Computed values

According to DFT-PBEsol, La4MgAgPb2 (P4/nmm) (m/n superlattice, m = 2, n = 2) has a mean density of states in a window of roughly ±0.4 eV centred on EF of 0.872 states/eV per atom.